DFT results

Calculations on a surface Cu atom (bonded to H and 9 Cu, and to Si of the adsorbate; level with the adsorbate-free surface's top heavy atom; one of 2 alike) beside intact adsorbed SiH2(NEt2)2 on bare Cu(111) surface (at a coverage of 0.67/nm²) with r2SCAN+rVV10 yield a d(Cu–H) of 1.64 Å, a shortest Cu-Cu bond distance of 2.50 Å, a maximum Cu–Cu bond length of 2.61 Å and a Cu–Si bond length to the adsorbate of 2.36 Å.